| Compound | System | Functional | Remark | Result |
|---|---|---|---|---|
| reaction AlH3(N(CH3)3)* → AlH3* + N(CH3)3* on Al-terminated Al3Ti(110) precovered with 3.6 CH3CH(CH3)O per nm² | 1.4 nm² cell | r2SCAN+rVV10//rev-vdW-DF2 | the same calculation in rev-vdW-DF2 missed its lab check on clean surfaces' barriers; the layer rearranges into a higher form than its reference, and a lower one may exist; the barrier may be far too high, as the top wasn't joined to the reactant; no saddle, as the path falls straight to the products | energy of the proposed path's top above the adsorbed reactant 0.70 eV; energy of the proposed path's top relative to the gas-phase reactant -0.31 eV |
| RuCl2(CO)3* dissociating into RuCl(CO)3* and Cl* on Ru/Si-terminated RuSi (CsCl type) (110) precovered with 16.5 Ru per square nanometre | 0.97 nm² cell | rev-vdW-DF2 | this method missed its lab check on clean surfaces' barriers; the program warned about an electronic state; an adsorbed state may be short-lived; it may split as it lands; no saddle, as the path falls straight to the products; further bonds break past the saddle; the top lies below the separated reactants or products | energy of the proposed path's top above the adsorbed reactant -0.04 eV |
| BBr2* → BBr* + Br* on Mo(111) | - | r2SCAN+rVV10//rev-vdW-DF2 | the same calculation in rev-vdW-DF2 missed its lab check; no saddle was found on the path; a reactant or product has no intact minimum; further bonds break past the saddle | energy of the proposed path's top above the adsorbed reactant 0.00 eV |
| Hf(NH3)Cl4* fragmentation step giving HfCl4* + NH3* on a HfN(100) slab with an Hf/N mixed termination | - | RPBE//rev-vdW-DF2 | no saddle was found on the path | energy of the proposed path's top above the adsorbed reactant 0.78 eV |
| surface reaction SiH3Cl* → SiH3* + Cl* on silicon-terminated TaSi2(10-12) precovered with 7.9 CH3O/nm² | 1.53 nm² cell | r2SCAN+rVV10//rev-vdW-DF2 | the same calculation in rev-vdW-DF2 missed its lab check on clean surfaces' barriers; the surface itself rearranges; an adsorbed state may be short-lived; it may split as it lands; the layer has a lower arrangement that the search missed; the search may have missed a lower arrangement of the layer; may include a further rebuilding of the surface; no saddle, and the path may rise further | energy of the proposed path's top above the adsorbed reactant 0.51 eV |
| decomposition of adsorbed WF6 to adsorbed WF5 and adsorbed F on silicon-terminated tetragonal WSi2(112) with 14.5 preadsorbed fluorine atoms per square nanometer | 1.24 nm² cell | rev-vdW-DF2 | this method missed its lab check on clean surfaces' barriers; the surface itself rearranges; the layer rearranges into a lower form than its reference; the barrier may be too high, as the path starts above the reactants' lowest state; counts from the reactant's rearranged layer; the top may be too high, as its layer is in a higher form than the reactant's; may include a further rebuilding of the surface; no saddle, and the path may rise further | energy of the proposed path's top above the adsorbed reactant 1.33 eV |
| reaction Rh(C2H4)2(acac)* → Rh(C2H4)(acac)* + C2H4* on Rh(111) precovered with 7.6 CO per nm² | 1.57 nm² cell, acac: acetylacetonate | RPBE//rev-vdW-DF2 | the barrier may be far too high, as the path may not begin at the reactant's lowest pose; a lower path may have been missed; no saddle was found on the path; the reactant is unbound in this method, so this means little | energy of the proposed path's top above the adsorbed reactant 0.04 eV |
| NbF5* → NbF4* + F* on Si-terminated NbSi2(10-12) with 13.7 F nm⁻² preadsorbed | 1.53 nm² cell | rev-vdW-DF2 | this method missed its lab check on clean surfaces' barriers; the surface itself rearranges; an adsorbed state may be short-lived; it may split as it lands; the layer rearranges into a higher form than its reference, and a lower one may exist; may include a further rebuilding of the surface; no saddle, and the path may rise further | energy of the proposed path's top above the adsorbed reactant 2.76 eV |
| MoF5* → MoF4* + F* step on Si-terminated t-MoSi2(112) at a N(CH3)2 precoverage of 3.2 nm⁻² | 1.24 nm² cell | optB88-vdW//rev-vdW-DF2 | the same calculation in rev-vdW-DF2 missed its lab check on clean surfaces' barriers; an adsorbed state may be short-lived; it may split as it lands; no saddle, as the path falls straight to the products; further bonds break past the saddle | energy of the proposed path's top above the adsorbed reactant 0.19 eV |